First-principles data

Crystal & Symmetry & Functional & Energy per atom referenced to the Cm-ordered phase with 56% unlike pairs [meV atom⁻¹] \\
\hline
Mg1 O2 Zn1 & #156 & RPBE & 0.552 \\